Task: estimate the PBEsol result for Ag₅CuSn₂ (Pm) (+0.8% biaxial strain in the (001) plane).
Answer: mean density of states in a window of roughly ±0.2 eV centred on EF 0.276 states/eV per atom, strain energy Es 0.753 meV per atom and half-trace of the in-plane stress tensor (compression negative) 0.795 GPa